Calculations on Al$_2$GeS (I$\bar{4}$2d, #122) (at 6 GPa) with r2SCAN meta-GGA yield a mean electron effective mass of 0.29 m_e. With GGA-PBEsol, we obtain for BeHgZnCdS4 (Cm) a mean electron effective mass of 0.15 m_e.